{"compound": "tetragonal TaZrAlO₆", "space_group": "P4₂nm", "system": "(100) surface, 4.7 Å film", "method": "PBEsol", "E_surf [J/m2]": 1.17}
{"compound": "orthorhombic Nb₂ZrC₃", "space_group": "Immm", "system": "(010) surface, 6.8 Å film", "method": "PBEsol", "E_vac − EF [eV]": 3.44}
{"compound": "tetragonal ordered Cs₀.₅Rb₀.₅NaS", "space_group": "P4mm", "system": "neutral vacant Na site, 48-atom cell", "method": "r²SCAN", "remark": "doubtful: the moment doesn't fit the electron count, so bands are partly filled on this k-mesh", "calculated widest DOS gap near the Fermi level EF [eV]": 2.979, "calculated E_LUMO − E_HOMO [eV]": 0.000}
{"compound": "trigonal ditantalum nitride (Ta₂N)", "space_group": "P3̄1m", "system": "N-site Br (site 1 of 2), 1 in 9", "method": "PET-MAD-S 1.6 (machine-learned potential)", "ΔE_sub [eV]": 8.38}
{"compound": "La3Ir7Pd2", "space_group": "C2/m", "system": "Pt substituting for Ir (6-fold site), 1 in 21", "method": "PBEsol", "N(E) within ~0.4 eV of EF [states/eV per atom]": 0.778}
{"compound": "Si4CSn3", "space_group": "Cm", "method": "r²SCAN", "unit-cell edge length a [Å]": 6.869, "unit-cell parameter b [Å]": 3.957, "c-axis lattice parameter [Å]": 13.24, "D_calc [g cm⁻³]": 4.435, "average nearest-neighbor distance [Å]": 2.341, "avg. distance from C to its 4 NNs [Å]": 2.334}
{"compound": "TaRh3", "space_group": "P63/mmc", "system": "(0001) surface, 11.0 Å film", "method": "HSE06", "remark": "doubtful: it includes the strain energy of another functional's geometry", "E_surf [J/m2]": 2.64}
{"compound": "orthorhombic silver selenate (Ag₂SeO₄)", "space_group": "Fddd", "system": "(001) surface, 12.5 Å film", "method": "BLYP+D3(BJ)", "ionization potential [eV]": 6.03}
{"compound": "O1-nickel dioxide", "system": "Ni-site Ir, 1 in 9", "method": "vdW-DF-cx", "remark": "doubtful: the moment doesn't fit the electron count, so bands are partly filled on this k-mesh", "net spin magnetisation per cell [μB]": 0.857, "maximum spin magnetic moment on a single atom [μB]": 0.372}
{"compound": "Cd5HgO6", "space_group": "C2/m", "method": "PBEsol+D3", "remark": "doubtful: it includes the strain energy of another functional's geometry", "enthalpy of mixing ΔH_mix from the C2/c end members HgO and CdO [meV atom⁻¹]": -12.53}
{"compound": "monoclinic IrTi₂Ge₂", "space_group": "C2/m", "method": "r²SCAN", "unit-cell edge length a [Å]": 9.641, "unit-cell parameter b [Å]": 3.917, "c-axis lattice parameter [Å]": 9.434, "D_calc [g cm⁻³]": 8.948, "average nearest-neighbor distance [Å]": 2.526, "lattice parameter β (conventional cell) [deg]": 115.5}
{"compound": "cubic Ni₅Ta", "space_group": "F4̄3m", "system": "neutral vacant Ni site (16-fold site), 24-atom cell, Ni-rich", "method": "MACE-MPA-0 (machine-learned potential)", "formation energy E_f [eV]": 1.94}
{"compound": "hexagonal Al₂Cu₃Y", "space_group": "P6/mmm", "system": "neutral Cu-on-Al antisite, 36-atom cell", "method": "r²SCAN", "N(E) within ~0.4 eV of EF [states/eV per atom]": 0.434}
{"compound": "HfGaS", "space_group": "P4/nmm", "system": "neutral Hf vacancy, 24-atom cell", "method": "BEEF-vdW", "N(E) within ~0.4 eV of EF [states/eV per atom]": 0.470}
{"compound": "tetragonal ordered Mg₀.₂₅Hg₀.₇₅Se", "space_group": "I4̄2m", "system": "Hg-site In (site 1 of 2), 1 in 12", "method": "r²SCAN", "unit-cell edge length a [Å]": 6.146, "c-axis lattice parameter [Å]": 12.30, "average nearest-neighbor distance at the 4-coordinate dopant site [Å]": 2.635, "relative change in volume per atom [%]": 1.036}
{"compound": "rhombohedral Sn₄AgNi₂", "space_group": "R3̄m", "method": "HSE12s", "N(E) within ~0.2 eV of EF [states/eV per atom]": 0.276}
{"compound": "TaCl3Br", "space_group": "C2/m", "method": "rev-vdW-DF2", "cell volume per atom [Å^3/atom]": 25.5}
{"compound": "orthorhombic SiGe₂", "space_group": "C222₁", "method": "r²SCAN", "θD^el [K]": 427.6}
{"compound": "monoclinic GaAgP₂S₆", "space_group": "C2", "system": "two-dimensional crystal, 1 layer", "method": "PET-OMat-S+D3(BJ) (machine-learned potential)", "cleavage energy Ecl [J/m2]": 0.30}
{"compound": "rhombohedral ordered Cd₀.₂₅Hg₀.₇₅Se₀.₅Te₀.₅", "space_group": "R3m", "system": "(112̄0) surface, 8.9 Å film", "method": "HSE12", "calculated band gap [eV]": 1.70}
{"compound": "orthorhombic CoTiGe", "space_group": "Cmc2₁", "method": "PBEsol", "cell volume per atom [Å^3/atom]": 13.5}
{"compound": "Sc2Bi3SbTe9", "space_group": "P1", "system": "neutral Bi vacancy (site 3 of 3), 30-atom cell", "method": "HSE06+D3(BJ)", "remark": "doubtful", "net spin magnetisation per cell [μB]": 1.007}
{"compound": "tetragonal PdPtZr₆", "space_group": "I4/mmm", "system": "(100) surface, 9.3 Å film", "method": "PBEsol", "E_vac − EF [eV]": 3.84}
{"compound": "tetragonal PdMnNb₂", "space_group": "P4/mmm", "method": "r²SCAN", "N(E) within ~0.4 eV of EF [states/eV per atom]": 0.708}